cyclo[C(CH3)CHCCHCH] adsorbed on Al-terminated D023-ZrAl3(110)
functional: rev-vdW-DF2
remark: this method missed its lab check
ΔE_form (ref. CH4(g) and H2(g)): 5.88 eV

Ti(NH2)Cp2 adsorbed on N/Ti-terminated TiN(100)
functional: optB88-vdW//rev-vdW-DF2
remark: the same calculation in rev-vdW-DF2 missed its lab check
formation energy relative to Ti(s), CH4(g), NH3(g) and H2(g): 7.65 eV

COOH(ads) on PhEt/Ru(10-15) (PhEt coverage 1.8 nm⁻²), 1.69 nm² cell, PhEt: ethylbenzene
functional: rev-vdW-DF2
remark: this method missed its lab check on clean surfaces
formation energy relative to H2O(g), CH4(g) and H2(g): 0.73 eV

substitutional lanthanum (La_Al) near the interface in an amorphous Al2O3-on-InGa3Zn2O8 stack, both layers amorphous, 0.4 Å into the amorphous InGa3Zn2O8 from interface 1, at a site bonded to 5 O, Fermi level at the VBM of amorphous InGa3Zn2O8, against double hcp La and fcc Al
functional: r²SCAN
remark: one site in one model; includes a wider rearrangement of the stack; not converged with the cell's size; not checked against measurements
defect formation energy E_f for q = +2: -0.08 eV

Cu(CH3NC(CH2)NCH3) adsorbed on Al/Cu-terminated θ-CuAl2(101)
functional: RPBE//rev-vdW-DF2
remark: the same calculation in rev-vdW-DF2 missed its lab check
formation energy relative to Cu(s), CH4(g), NH3(g) and H2(g): 5.63 eV

NH2NH(ads) on Ir(100)
functional: RPBE//rev-vdW-DF2
remark: the same calculation in rev-vdW-DF2 missed its lab check
ΔE_form (ref. NH3(g) and H2(g)): 1.23 eV

O interstitial near the amorphous HfO2/amorphous InGa3Zn2O8 interface, 0.1 Å into the amorphous HfO2 from interface 2, bonded to 1 In + 2 O at charge +2, bonded to 2 Ga + 1 In + 1 Zn at charge -2, Fermi level at the VBM of amorphous InGa3Zn2O8, against O2 molecules
functional: HISS
remark: one site in one model; the defect moves or rebonds away from this site; not checked against measurements
defect formation energy E_f for q = 0: 0.50 eV
defect formation energy E_f for q = -1: 4.05 eV
defect formation energy E_f for q = -2: 6.05 eV

S_O defect near the amorphous HfO2/1L MoS2 interface, 1.4 Å into the amorphous HfO2 from interface 2, at a site bonded to 4 Hf, Fermi level at the VBM of monolayer MoS2, against orthorhombic S8 and O2 molecules
functional: HSE06+D3(BJ)
remark: one site in one model; includes a wider rearrangement of the stack; not converged with the cell's size; not checked against measurements
defect formation energy E_f for q = +2: 0.72 eV

O vacancy near the interface of nitrided SiO2 on 4H-SiC(11-20), 0.6 Å into the amorphous SiO2 from interface 1, at a site bonded to 2 Si, Fermi level at the VBM of 4H-SiC, against O2 molecules
functional: HSE06
remark: one site in one model; the defect moves or rebonds away from this site; not checked against measurements
defect formation energy E_f for q = -2: 13.98 eV

SiHI2 adsorbed on F-precovered (14.8 nm⁻²) Si-terminated Mo3Si(110), slab cell with a surface area of 1.35 nm²
functional: r2SCAN+rVV10//rev-vdW-DF2
remark: the same calculation in rev-vdW-DF2 missed its lab check on clean surfaces; the surface itself rearranges; the layer rearranges into a higher form than its reference, and a lower one may exist; the layer has a lower arrangement that the search missed; may include a further rebuilding of the surface
formation energy relative to HI(g), SiH4(g) and H2(g): -1.69 eV

Cu on Si's site near the interface of pseudomorphic Si0.75Ge0.25 on Si(001), 2.0 Å into the Si0.75Ge0.25 from interface 1, at a site bonded to 4 Si, Fermi level at the VBM of Si0.75Ge0.25, against fcc Cu and Si
functional: HISS
remark: one site in one model; a hybrid's energy for a metal is a doubtful reference; not checked against measurements
defect formation energy E_f for q = +1: 3.04 eV
defect formation energy E_f for q = 0: 3.03 eV
defect formation energy E_f for q = -1: 3.37 eV
defect formation energy E_f for q = -2: 4.23 eV
defect formation energy E_f for q = -3: 5.55 eV

TiCp adsorbed on Si/Ti-terminated Ti5Si3(0001)
functional: r2SCAN+rVV10//rev-vdW-DF2
remark: the same calculation in rev-vdW-DF2 missed its lab check; run without spin, with rev-vdW-DF2's change with spin added
reaction energy of formation from solid titanium, gaseous CH4 and gaseous H2: 3.80 eV

CHCHCHCHCH adsorbed on Al-terminated NiAl(100)
functional: optB88-vdW//rev-vdW-DF2
remark: the same calculation in rev-vdW-DF2 missed its lab check
ΔE_form (ref. CH4(g) and H2(g)): 3.70 eV

CHOH adsorbed on a Rh(111) slab already carrying 2.5 Me-amd per nm², 1.57 nm² cell, Me-amd: N,N'-dimethylacetamidinate
functional: optB88-vdW//rev-vdW-DF2
remark: the same calculation in rev-vdW-DF2 missed its lab check on clean surfaces
formation energy relative to CH4(g), H2O(g) and H2(g): 1.08 eV

Pt(CH3)2Cp adsorbed on Pt(111)
functional: RPBE//rev-vdW-DF2
remark: the same calculation in rev-vdW-DF2 missed its lab check; an adsorbate's ring lies on the surface, and has nearly left its metal
reaction energy of formation from solid platinum, gaseous CH4 and gaseous H2: 8.29 eV

V_O defect in the vicinity of the interface between Al2O3 and the In-terminated (001) surface of InP, 0.7 Å into the amorphous Al2O3 from interface 2, the lower cation-terminated (001) face of InP against Al2O3, at a site bonded to 2 Al + 1 In, Fermi level at the VBM of InP, against O2 molecules
functional: HSE06
remark: one site in one model; a lower structure may be missing; not checked against measurements
defect formation energy E_f for q = +2: 4.38 eV

interstitial O near the Si(001)/HfO2 interface, 0.7 Å into the Si from interface 1, the upper (001) face of Si against HfO2, bonded to 2 Si at charge 0, bonded to 1 Hf + 2 Si at charge -2, Fermi level at the VBM of Si, against O2 molecules
functional: r²SCAN
remark: one site in one model; not checked against measurements
defect formation energy E_f for q = 0: -4.16 eV
defect formation energy E_f for q = -2: -1.77 eV

substitutional Al on the Ga site near the interface of Al0.25Ga0.75N grown pseudomorphically on GaN(0001), 3.6 Å into the GaN from interface 1, the Ga face, (0001), of GaN against Al0.25Ga0.75N, at a site bonded to 4 N, Fermi level at the VBM of GaN, against fcc Al and α-Ga
functional: HSE06
remark: one site in one model; a hybrid's energy for a metal is a doubtful reference; not checked against measurements
defect formation energy E_f for q = 0: -1.86 eV

O interstitial near the amorphous ZrO2/amorphous Al2O3 interface, 0.9 Å into amorphous Al2O3 from interface 1, bonded to 2 Al + 1 Zr at charge +2 and to 3 Al at charge -2, E_F at the VBM of amorphous ZrO2, relative to O2 molecules
functional: HSE06
remark: one site in one model; its depth differs with its charge; not checked against measurements
defect formation energy E_f for q = -1: 3.34 eV

F-for-O substitution in amorphous Ga-Zn oxide with 1 Ga to every 1 Zn, site: O, original coordination: 2 Ga (1.84, 1.89 Å) + 1 Zn (1.91 Å), Fermi level: CBM, reference states: ½F2 and ½O2
functional: HSE06
remark: a learned potential made the glass; not checked against measurements; one site in one model; includes a lasting rearrangement of the glass
E^f (q = +1): -0.08 eV

adsorbed BH2 on Mo(321) with preadsorbed N(CH3)2 at 3.6 per nm², slab cell with a surface area of 1.11 nm²
functional: optB88-vdW//rev-vdW-DF2
remark: the same calculation in rev-vdW-DF2 missed its lab check on clean surfaces; the layer rearranges into a higher form than its reference, and a lower one may exist
ΔE_form (ref. BH3(g) and H2(g)): -2.17 eV
ΔE_ads relative to the clean surface (positive = weaker adsorption): 0.36 eV

SiH3SiH2* on Si-terminated NiSi2(111) precovered by CH2CHCH2* at 5.2 nm⁻², slab cell with a surface area of 1.15 nm²
functional: rev-vdW-DF2
remark: this method missed its lab check on clean surfaces; the surface itself rearranges; the layer rearranges into a higher form than its reference, and a lower one may exist; the layer has a lower arrangement that the search missed; the search may have missed a lower arrangement of the layer
ΔE_form (ref. SiH4(g) and H2(g)): 0.11 eV
ΔE_ads relative to the clean surface (positive = weaker adsorption): 0.83 eV

PF2/MoSi2(110) (tetragonal phase, Mo/Si-terminated)
functional: optB88-vdW//rev-vdW-DF2
remark: the same calculation in rev-vdW-DF2 missed its lab check; some starts fell apart, so it may be short-lived
formation energy relative to HF(g), PH3(g) and H2(g): -1.90 eV

adsorbed HfNI3 on Hf/N-terminated HfN(100)
functional: r2SCAN+rVV10//rev-vdW-DF2
remark: the same calculation in rev-vdW-DF2 missed its lab check
formation energy relative to Hf(s), HI(g), NH3(g) and H2(g): -9.31 eV

near-interface V_Ge in a SiO2/Si0.5Ge0.5(001) stack (Si0.5Ge0.5 strained to the Si lattice), 9.0 Å into Si0.5Ge0.5 from interface 2, 2 Ge/2 Si-bonded site, E_F at VBM(Si0.5Ge0.5), Ge reservoir
functional: HISS
remark: one site in one model; not converged with the cell's size; not checked against measurements
defect formation energy E_f for q = -1: 4.43 eV

adsorbed RuH2(PF3)3 on Al/Ru-terminated RuAl(110)
functional: rev-vdW-DF2
remark: this method missed its lab check; some starts fell apart, so it may be short-lived
formation energy relative to Ru(s), HF(g), PH3(g) and H2(g): -8.24 eV

adsorbed SiHN(CH2CH(CH3)(O))(CH3)2 on the (111) surface of nickel
functional: RPBE//rev-vdW-DF2
remark: the same calculation in rev-vdW-DF2 missed its lab check
formation energy relative to CH4(g), H2O(g), NH3(g), SiH4(g) and H2(g): 5.43 eV